{"compound": "Rb2Li3InS4", "space_group": "Pmc21", "method": "r2SCAN", "ρ [g/cm3]": 3.14, "formation energy with respect to competing phases [meV atom⁻¹]": 42, "cohesive energy of the solid [eV per atom]": 3.39}
{"compound": "ZrSe3", "space_group": "P21/m", "method": "r²SCAN+rVV10", "ρ [g/cm3]": 5.66, "formation energy with respect to competing phases [meV atom⁻¹]": -62, "cohesive energy of the solid [eV per atom]": 4.76}
{"compound": "zircon-type TmVO4", "method": "r2SCAN", "ρ [g/cm3]": 6.15, "formation energy with respect to competing phases [meV atom⁻¹]": -151}
{"compound": "GaZrSbO6", "space_group": "P312", "method": "r2SCAN", "ρ [g/cm3]": 6.14, "formation energy with respect to competing phases [meV atom⁻¹]": 43, "cohesive energy of the solid [eV per atom]": 5.53}
{"compound": "Ni4Al3Si", "space_group": "R3", "method": "r2SCAN", "ρ [g/cm3]": 6.10, "formation energy with respect to competing phases [meV atom⁻¹]": 0, "cohesive energy of the solid [eV per atom]": 4.89, "DOS at the Fermi level [per eV per atom]": 0.24}
{"compound": "BaNiRuP2", "space_group": "P4/nmm", "method": "r²SCAN+rVV10", "ρ [g/cm3]": 6.28, "formation energy with respect to competing phases [meV atom⁻¹]": 10, "cohesive energy of the solid [eV per atom]": 5.16, "DOS at the Fermi level [per eV per atom]": 0.58}
{"compound": "1T-PtS2", "space_group": "P-3m1", "method": "r²SCAN+D4", "ρ [g/cm3]": 7.58, "formation energy with respect to competing phases [meV atom⁻¹]": -87, "expt.": "density 7.85 g/cm³ (hexagonal, 298 K)"}
{"compound": "Y2GaH2", "space_group": "P-3m1", "method": "r2SCAN", "ρ [g/cm3]": 4.81, "formation energy with respect to competing phases [meV atom⁻¹]": 138, "cohesive energy of the solid [eV per atom]": 3.80, "DOS at the Fermi level [per eV per atom]": 0.39}
{"compound": "LaYNi4", "space_group": "F-43m", "method": "r²SCAN+rVV10", "ρ [g/cm3]": 8.28, "formation energy with respect to competing phases [meV atom⁻¹]": 21, "cohesive energy of the solid [eV per atom]": 5.00, "DOS at the Fermi level [per eV per atom]": 0.42}
{"compound": "LiYPd2", "space_group": "Fm-3m", "method": "r2SCAN", "ρ [g/cm3]": 7.09, "cohesive energy of the solid [eV per atom]": 4.14, "DOS at the Fermi level [per eV per atom]": 0.38}
{"compound": "ScIrAs", "space_group": "Pnma", "method": "PBE", "ρ [g/cm3]": 10.34, "formation energy with respect to competing phases [meV atom⁻¹]": 6, "cohesive energy of the solid [eV per atom]": 5.76, "DOS at the Fermi level [per eV per atom]": 0.58}
{"compound": "K2ZnF4", "space_group": "I4/mmm", "method": "r2SCAN", "ρ [g/cm3]": 3.41, "formation energy with respect to competing phases [meV atom⁻¹]": -5, "cohesive energy of the solid [eV per atom]": 3.83}
{"compound": "ThCr2Si2-type PrCo2Si2", "space_group": "I4/mmm", "method": "r2SCAN", "ρ [g/cm3]": 6.66, "formation energy with respect to competing phases [meV atom⁻¹]": -83, "DOS at the Fermi level [per eV per atom]": 0.50}
{"compound": "Hf2BBi2", "space_group": "P-3m1", "method": "r2SCAN", "ρ [g/cm3]": 10.94, "formation energy with respect to competing phases [meV atom⁻¹]": 9, "cohesive energy of the solid [eV per atom]": 5.16, "DOS at the Fermi level [per eV per atom]": 0.27}
{"compound": "TlLaTe2", "space_group": "R-3m", "method": "r²SCAN+rVV10", "ρ [g/cm3]": 6.63, "formation energy with respect to competing phases [meV atom⁻¹]": -5, "cohesive energy of the solid [eV per atom]": 4.20}
{"compound": "Nb2CCl2", "space_group": "R-3m", "method": "optB86b-vdW", "ρ [g/cm3]": 5.60, "formation energy with respect to competing phases [meV atom⁻¹]": 90, "DOS at the Fermi level [per eV per atom]": 0.43}
{"compound": "LiCl·H2O", "space_group": "Pmma", "method": "r2SCAN", "ρ [g/cm3]": 1.80, "formation energy with respect to competing phases [meV atom⁻¹]": 6, "cohesive energy of the solid [eV per atom]": 3.55, "expt.": "LiCl(H2O) (tetragonal, P42/nmc): density 1.78 g/cm³"}
{"compound": "K2CoO2", "space_group": "Ibam", "method": "r²SCAN+U", "ρ [g/cm3]": 3.35}
{"compound": "AgAlS2", "space_group": "P3m1", "method": "r²SCAN+rVV10", "ρ [g/cm3]": 4.56, "formation energy with respect to competing phases [meV atom⁻¹]": 53, "cohesive energy of the solid [eV per atom]": 4.11, "expt.": "AgAlS2 (chalcopyrite, I-42d): density 3.94 g/cm³"}
{"compound": "BaPt", "space_group": "P63/mmc", "method": "r²SCAN+rVV10", "ρ [g/cm3]": 9.24, "formation energy with respect to competing phases [meV atom⁻¹]": -31, "cohesive energy of the solid [eV per atom]": 5.03, "DOS at the Fermi level [per eV per atom]": 0.24}
{"compound": "K2SnTe2", "space_group": "Pnma", "method": "r²SCAN+rVV10", "ρ [g/cm3]": 3.53, "formation energy with respect to competing phases [meV atom⁻¹]": 86, "cohesive energy of the solid [eV per atom]": 2.90}
{"compound": "Ac2BrF5", "space_group": "P-3", "method": "r2SCAN", "ρ [g/cm3]": 6.93, "formation energy with respect to competing phases [meV atom⁻¹]": -5, "cohesive energy of the solid [eV per atom]": 5.82}
{"compound": "spinel Na2WO4", "method": "PBEsol", "ρ [g/cm3]": 5.16}
{"compound": "BeTiN2", "space_group": "P-3m1", "method": "r²SCAN+rVV10", "ρ [g/cm3]": 3.62, "cohesive energy of the solid [eV per atom]": 5.98}